DFT results

triclinic As15Te2S16Br15 (P1) by HSE06+D3 => calculated band gap with spin-orbit coupling 1.01 eV, energy above competing phases 30 meV/atom
AgHg2Nb3O10 (P3m1) by HSEsol => calculated band gap with spin-orbit coupling 1.55 eV, density 7.49 g/cm³
tetragonal Rb3Zn4GaF12 (I4mm) by hybrid DFT (HSE06) => calculated band gap with spin-orbit coupling 5.50 eV
triclinic PbY8In7O24 (P-1) by r²SCANh => calculated band gap with spin-orbit coupling 2.12 eV, density 6.68 g/cm³, energy above competing phases 67 meV/atom